[optB88-vdW on rev-vdW-DF2 geometries] adsorbate-free wurtzite-structure ZnO(101̄0), ordered monolayer of the carboxylic acid C13H23F3O2 (R-COOH → RCOO* + H*, R = 12,12,12-trifluorododecyl, H* on a surface anion), 2.39 molecules per nm², 2 per cell (remark: not checked against measurements): ΔE_rxn per molecule (vs uncoated surface + gas, negative if favourable) = -3.71 eV
[optB88-vdW on rev-vdW-DF2 geometries] pristine (100) face of ZrN, ordered monolayer of the phosphonic acid C6H7O3P (R-PO(OH)2 → RPO3H* + ½ H2, R = phenyl), 3.18 molecules per nm², 1 per cell (remark: not checked against measurements): ΔE_rxn per molecule (vs uncoated surface + gas, negative if favourable) = -4.47 eV